{"formula": "cubic InAs (110)/cubic GeTe (110)", "xc": "r2SCAN+rVV10", "work of separation [J/m²]": 0.763, "shortest distance across [Å]": 2.76, "interface dipole [eV]": -0.161}